When In8Ge2Sb4SeS (space group Amm2) is calculated with r²SCAN, the mixing energy relative to In4GeSb2Se and In4GeSb2S in the I-42m structure is 0.814 meV/atom.